crystal	space group	system	functional	result
TlYSSe	P-6m2	under uniaxial strain of -3.6% in the [0001] direction	PET-MAD-S 1.6 (machine-learned potential)	ΔE vs. the undeformed cell 6.778 meV/atom; axial stress under uniaxial loading (tensile positive) -2.151 GPa
Ag2Sr2SeTeF2	P4mm	-	HSE06	unit-cell edge length a 4.263 angstrom; length of lattice vector c 9.521 angstrom; density ρ 6.099 g/cc; mean nearest-neighbor separation 2.662 angstrom